MnAu8Cu2 (space group C2/m), (110) surface, 7.7 Å film | r2SCAN | calculated band gap: 0.00 eV
V₂GaC MAX phase | LDA | density of states within about 0.4 eV of the Fermi level: 0.585 states/eV per atom
LiCdPSe₄ (space group I4̄, no. 82) | HSE06 | calculated widest gap near the Fermi level: 2.854 eV | calculated gap between filled and empty levels: 2.854 eV
Hf₅ZrS₃ (space group R3, no. 146) | PET-MAD-S 1.6 (machine-learned potential) | transverse speed of sound in a polycrystal: 2.693 km/s | elastic Debye temperature: 330.9 K